Calculated properties

TaNb3As4 [C2, no. 5]; HSE06 hybrid DFT; energy of mixing from TaAs and NbAs in the I41md structure -1.702 meV/atom